Within rev-vdW-DF2, the atomic F adsorbate on the Si-terminated NiSi$_{2}$ (111) facet (most favorable site of the most weakly adsorbed atom at a surface coverage of 5.9 F atoms per nm² (3 per supercell), the rest left on the surface) is found to have an imaginary vibrational frequency of F in the fixed host (lowest of three modes) of 23 cm⁻¹, a ν$_{mid}$(F) (middle of 3 modes, fixed host) of 77 1/cm and a F vibrational frequency (highest of three modes, frozen lattice) of 624 1/cm.

an additional F atom in a-W$_{4}$N (in one simulation cell, at the highest saddle point of the most favorable long-range diffusion path, 2.05, 2.07 and 2.50 Å from neighboring W atoms) was studied in DFT (r2SCAN) (remark: a learned potential made the glass), where its imaginary frequency of F with host atoms frozen, lowest of three modes equals 131 1/cm, its ν$_{2}$ of F (fixed host, ν$_{1}$ ≤ ν$_{2}$ ≤ ν$_{3}$) equals 264 1/cm and its F vibrational frequency (frozen host, highest of three modes) equals 552 1/cm.